Crystal & Case & Theory & Remark & Result \\
\hline
B diffusion along the Σ19 (116)[1-10] symmetric tilt grain boundary in bcc W & - & r2SCAN & this method missed its lab check; may depend on the cell's width & migration barrier of the interstitial B (along [33-1]) 3.86 eV \\
B diffusion along the coincidence interface of Mo(110) with Ti-terminated TiN(111) & matched at 14:13 surface cells, rotated by 0.8°, TiN strained by 0.2% and -2.7% & r2SCAN & this method missed its lab check; an idealized interface & migration barrier of the interstitial B (along [-111]) 2.25 eV; migration barrier of the interstitial B (along [1-12]) 2.25 eV \\